| formula | symmetry | system | method | remark | static k value |
|---|---|---|---|---|---|
| monoclinic Pb2CdS2Se | Cm | +2% (001) biaxial strain | DFT (PBEsol) | doubtful | 55.0 |
| trigonal RbLaPbF6 | P3 | - | r2SCAN meta-GGA | - | 21.7 |